Computed values

| compound | symmetry | method | result |
|---|---|---|---|
| NdPmBr₃ | C2/m, No. 12 | r²SCAN+rVV10 | Nd–Br nearest-neighbor distance 2.92 Å; Pm–Br nearest-neighbor distance 2.96 Å |
| T′-Eu₂CuO₄ | - | r²SCAN+U | copper electric field gradient (Vzz) -5.22 ×10²¹ V/m²; EFG asymmetry (Cu) 0.00; Cu NQCC (absolute value) 27.8 MHz; maximum copper nuclear quadrupole resonance (NQR) frequency 13.9 MHz |
| Ti2CrPd9 | P4/mmm | r²SCAN + SOC | MAE per unit volume 0.042 MJ/m³; magneto-crystalline anisotropy energy E_MCA 0.046 meV per magnetic atom |
| Cs₃GaP₂ | P2₁/c, No. 14 | r²SCAN+rVV10 | computed smallest direct gap 1.40 eV |
| TiSnSb | Fddd, No. 70 | r2SCAN | antimony electric field gradient (Vzz) -20.9 ×10²¹ V/m²; EFG asymmetry (Sb) 0.71; Sb NQCC (absolute value) 275 MHz; maximum antimony nuclear quadrupole resonance (NQR) frequency 76.4 MHz |
| LiCrGeO₄ | Imma, No. 74 | r²SCAN+U | atomic volume 10 A^3/atom |
| Mg₆TiO₈ | Fm-3m, No. 225 | r2SCAN | linear pressure coefficient of Eg 4.8 meV/GPa; computed volumetric deformation potential of the energy gap -0.71 eV; computed derivative of the smallest direct gap with respect to ln V -0.41 eV; bulk modulus B 148 GPa |
| CrTaSe₅ | P2₁/m, No. 11 | r²SCAN+rVV10 | avg. Bader vol. (Cr) 10.4 Å³; avg. Bader vol. (Ta) 12.9 Å³; avg. Bader vol. (Se) 25.5 Å³ |